Computed values

* KSnSbTe3 (P21/m): r²SCAN+rVV10 EFG tensor eigenvalue Vzz for Sb -2.78 ×10²¹ V/m², EFG asymmetry (Sb) 0.69, modulus of the antimony nuclear quadrupole coupling e²Qq/h 36.5 MHz, maximum antimony nuclear quadrupole resonance (NQR) frequency 10.2 MHz
* Mg5HfAu6 (Immm): r²SCAN hafnium 5d occupation number per atom 3.4, band center ε_5d − EF of occupied Hf states -3.09 eV, gold 5d occupation number per atom 9.7, band center ε_5d − EF of occupied Au states -5.18 eV
* Y2Al (Cmcm): r²SCAN yttrium 4d density of states at the Fermi energy per eV per yttrium atom 0.85, aluminum 3p density of states at the Fermi energy per eV per aluminum atom 0.42
* NpIn3 (Pm-3m): r²SCAN ε2^inter(3 eV) 11, ε2^inter(5 eV) 9.5